{"formula": "Mg₂ZrTiO₆", "sg": "#107", "xc": "LDA", "remark": "doubtful", "hole mass (harmonic mean over directions) [m_e]": 1.461}
{"formula": "TiVGe₂Si₂", "sg": "#5", "case": "sheared by +3.6% between the [010] and [100] axes", "xc": "r2SCAN", "mean distance to the nearest neighbour [Å]": 2.527, "shortest distance from Si to its first shell of neighbours [Å]": 2.496, "longest distance from Si to its first shell of neighbours [Å]": 3.287}
{"formula": "NbCo", "sg": "#221", "case": "[111] axis strained uniaxially by +1%", "xc": "AM05", "density of states within about 0.4 eV of the Fermi level [states/eV per atom]": 1.272, "largest spin moment on one atom [μB]": 1.020}
{"formula": "BAlP₂", "sg": "#115", "xc": "rVV10", "shear modulus (Hill average) [GPa]": 76.54, "Young's modulus (Hill average) [GPa]": 185.7, "elastic constant C11 [GPa]": 215.1, "elastic constant C12 [GPa]": 28.03, "elastic constant C13 [GPa]": 66.10}